r²SCAN predicts that the Mo-Si pair (Mo_{In}–Si_{In}) in cubic In₂O₃ (charge +2, C1 symmetry, atom: the defect's Si, with 4 O as neighbours) has an on-site force constant along the stiffest axis (all other atoms fixed) of 35.0 eV/Å², a self-force constant along the middle principal axis with the rest of the lattice frozen of 32.5 eV/Å² and an on-site force constant along the softest direction (all other atoms fixed) of 26.6 eV/Å².
r²SCAN predicts that the Al-vacancy pair (Al_{Ga}–V_{Ga}) in hexagonal GaN (charge -1, C1 symmetry, atom: the defect's Al, with 4 N as neighbours) has an on-site force constant along the stiffest axis (all other atoms fixed) of 25.5 eV/Å², a self-force constant along the middle principal axis with the rest of the lattice frozen of 20.3 eV/Å² and an on-site force constant along the softest direction (all other atoms fixed) of 18.8 eV/Å².
r²SCAN gives Na on Mg's site next to interstitial H in MgO (Fm-3m) (charge 0, Cs symmetry, atom: the defect's Na, with 1 H and 6 O as neighbours) an on-site force constant along the stiffest axis (all other atoms fixed) of 14.2 eV/Å², a self-force constant along the middle principal axis with the rest of the lattice frozen of 9.49 eV/Å² and an on-site force constant along the softest direction (all other atoms fixed) of 9.24 eV/Å².
r²SCAN predicts that the F-Na pair (F_{O}–Na_{Zn}) in B4 ZnO (charge 0, Cs symmetry, atom: the defect's Na, with 3 O and 1 F as neighbours) has an on-site force constant along the stiffest axis (all other atoms fixed) of 7.18 eV/Å², a self-force constant along the middle principal axis with the rest of the lattice frozen of 6.43 eV/Å² and an on-site force constant along the softest direction (all other atoms fixed) of 5.61 eV/Å².
r²SCAN gives the Mg-F pair (Mg_{Si}–Fᵢ) in 4H-SiC (P6₃mc) (4H polytype, charge -1, C1 but nearly Cs symmetry, atom: the defect's F, with 1 C and 1 Mg as neighbours) (remark: the structure changed as it relaxed; further local modes may be missing) an on-site force constant along the stiffest axis (all other atoms fixed) of 47.4 eV/Å², a self-force constant along the middle principal axis with the rest of the lattice frozen of 3.90 eV/Å² and an on-site force constant along the softest direction (all other atoms fixed) of 1.05 eV/Å².
r²SCAN gives Mg on C's site next to interstitial H in C (Fd-3m) (charge -1, Cs symmetry, atom: the defect's H, with 1 C and 1 Mg as neighbours) (remark: may depend on the cell's size and k-points) an on-site force constant along the stiffest axis (all other atoms fixed) of 53.5 eV/Å², a self-force constant along the middle principal axis with the rest of the lattice frozen of 3.33 eV/Å², an on-site force constant along the softest direction (all other atoms fixed) of 3.03 eV/Å² and a decrease in harmonic zero-point energy on replacing hydrogen with deuterium of 98 meV.
r²SCAN predicts that the N-Si pair (N_{O}–Si_{Al}) in theta-Al₂O₃ (charge +1, at a 3-fold site of O, C1 symmetry, atom: the defect's Si, with 3 O and 1 N as neighbours) has an on-site force constant along the stiffest axis (all other atoms fixed) of 45.3 eV/Å², a self-force constant along the middle principal axis with the rest of the lattice frozen of 42.8 eV/Å² and an on-site force constant along the softest direction (all other atoms fixed) of 36.0 eV/Å².
r²SCAN gives the C-Sr pair (C_{O}–Sr_{Hf}) in HfZrO₄ (Pc) (polar orthorhombic phase, Hf and Zr in alternate (001) planes, charge 0, at a 3-fold site of O, C1 symmetry, atom: the defect's C, with 2 O and 2 Zr as neighbours) (remark: the structure may be metastable in r2SCAN) an on-site force constant along the stiffest axis (all other atoms fixed) of 33.3 eV/Å², a self-force constant along the middle principal axis with the rest of the lattice frozen of 15.2 eV/Å² and an on-site force constant along the softest direction (all other atoms fixed) of 12.3 eV/Å².
r²SCAN predicts that the C-C pair (C_{B}–C_{N}) in hexagonal BN (at the measured lattice, charge -1, C2v symmetry, atom: one of the defect's two C, with 1 C and 2 N as neighbours) has an on-site force constant along the stiffest axis (all other atoms fixed) of 62.6 eV/Å², a self-force constant along the middle principal axis with the rest of the lattice frozen of 50.1 eV/Å² and an on-site force constant along the softest direction (all other atoms fixed) of 4.76 eV/Å².
r²SCAN predicts that La on Hf's site next to interstitial H in HfO2 (Pca21) (charge 0, C1 symmetry, atom: the defect's H, with 1 O, 2 Hf and 1 La as neighbours) has an on-site force constant along the stiffest axis (all other atoms fixed) of 45.0 eV/Å², a self-force constant along the middle principal axis with the rest of the lattice frozen of 3.18 eV/Å², an on-site force constant along the softest direction (all other atoms fixed) of 1.62 eV/Å² and a decrease in harmonic zero-point energy on replacing hydrogen with deuterium of 90 meV.
r²SCAN predicts that the C-N pair (C_{S}–N_{S}) in 2H-MoS₂ (P6₃/mmc) (2H polytype, at the measured lattice, charge -1, C3v symmetry, atom: the defect's N, with 1 C and 3 Mo as neighbours) has an on-site force constant along the stiffest axis (all other atoms fixed) of 19.8 eV/Å², a self-force constant along the middle principal axis with the rest of the lattice frozen of 19.7 eV/Å² and an on-site force constant along the softest direction (all other atoms fixed) of 15.5 eV/Å².
r²SCAN gives the O-vacancy pair (O_{N}–V_{Al}) in wurtzite AlN (charge -1, C1 but nearly Cs symmetry, atom: the defect's O, with 3 Al as neighbours) an on-site force constant along the stiffest axis (all other atoms fixed) of 22.8 eV/Å², a self-force constant along the middle principal axis with the rest of the lattice frozen of 20.7 eV/Å² and an on-site force constant along the softest direction (all other atoms fixed) of 8.21 eV/Å².